With DD-PBE0 on HSE06 geometries, we obtain for the Al-As pair (AlSi–AsSi) in α-quartz SiO2 (P3221) (charge -1, spin 1/2, about C1 symmetry, nucleus: O with 2 Si at 1.62 Å, 4.19 Å from the atom with the most spin) (remark: this charge is never the stable one) an isotropic ¹⁷O HFCC of -3.80 MHz, an electron–nuclear dipolar coupling constant T for ¹⁷O (A∥ = A_iso + 2T) of -2.23 MHz, an electric quadrupole interaction constant eQV_zz/h of O-17 of -5.04 MHz and a site spin magnetisation (Voronoi-cell integration) of 0.011 electrons.